DFT results

| compound | symmetry | measured | theory | result |
|---|---|---|---|---|
| alpha-Al2O3 | R-3c | band gap = 8.7 eV (hR10, ceramic, >99% purity) | HSE06 | calculated smallest direct band-gap energy Eg,dir 8.10 eV |
| Pnma TiB(001) on Fd-3m Si(100) | - | - | r2SCAN+rVV10 | minimum interfacial distance 1.97 Å; interface dipole barrier -0.838 eV |